[r²SCAN] CdZn5 [P-6m2, No. 187], indium on the zinc site (InZn) (site 3 of 3), substituted fraction x = 1/20: DOS within ~0.4 eV of EF = 0.280 states/eV per atom
[rSCAN] CrN2Ti [P4/mmm, No. 123], neutral chromium vacancy (VCr), supercell of 32 atoms: DOS within ~0.4 eV of EF = 0.220 states/eV per atom, electron spin polarization in an energy window around EF = -21.17 %, net spin magnetic moment per cell = 18.78 Bohr magnetons, maximum atom-resolved spin moment = 2.661 Bohr magnetons
[r2SCAN+D3(BJ)] Nb [I4/mmm], neutral N interstitial, under +1.5% of biaxial strain in the (001) plane, 32-atom cell: DOS within ~0.4 eV of EF = 1.090 states/eV per atom
[r²SCAN] BaPbNb2O6 [P4/mmm], neutral Pb vacancy, 40-atom cell: DOS within ~0.4 eV of EF = 0.248 states/eV per atom
[PBE] S3Te5 [Pm-3m, No. 221]: DOS within ~0.4 eV of EF = 0.595 states/eV per atom, max. Γ phonon freq. (computed cell) = 200.5 1/cm
[r2SCAN+rVV10] HfMoN2 [P3, No. 143], neutral antisite molybdenum on the hafnium sublattice (MoHf) (6-fold site), supercell of 36 atoms: DOS within ~0.4 eV of EF = 0.289 states/eV per atom
[r²SCAN] Mn2PtNi5 [P4/mmm], Cu substituting for Ni (next to 4 Mn and 8 Ni), 5% Cu: DOS within ~0.4 eV of EF = 0.611 states/eV per atom, electron spin polarization in an energy window around EF = -31.56 %, net spin magnetic moment per cell = 43.34 Bohr magnetons, maximum atom-resolved spin moment = 3.736 Bohr magnetons
[PBE] Ag4Bi2Ca [R-3m, No. 166], neutral interstitial bismuth (Bi_i), supercell of 28 atoms: DOS within ~0.4 eV of EF = 0.250 states/eV per atom
[r2SCAN+D3(BJ)] GaInPSb [P3m1, No. 156]: DOS within ~0.4 eV of EF = 0.141 states/eV per atom
[PBE] CoNi3Si8 [Pm-3m], Al substituting for Si, 1 in 16: DOS within ~0.4 eV of EF = 0.205 states/eV per atom
[r²SCAN] tetragonal Al3Zr, lead on the aluminum site (PbAl) (site 1 of 3), substituted fraction x = 1/30: DOS within ~0.4 eV of EF = 0.258 states/eV per atom
[optB86b-vdW] Al2CoNi [Fm-3m, No. 225]: DOS within ~0.4 eV of EF = 0.595 states/eV per atom, electron spin polarization in an energy window around EF = -8.03 %, maximum atom-resolved spin moment = 0.454 Bohr magnetons
[LDA] MoReSn2S8 [Pmm2], Bi substituting for Sn (site 2 of 2), 1 in 4: DOS within ~0.4 eV of EF = 0.380 states/eV per atom
[PBEsol] Ge7Hf6Ni16 [Fm-3m, No. 225]: DOS within ~0.4 eV of EF = 0.597 states/eV per atom
[optB88-vdW] OSiZr [P4/nmm, No. 129], neutral zirconium vacancy (VZr), supercell of 24 atoms: DOS within ~0.4 eV of EF = 0.174 states/eV per atom
[PBE] N6Nb3TaV2 [P-62m, No. 189]: DOS within ~0.4 eV of EF = 0.151 states/eV per atom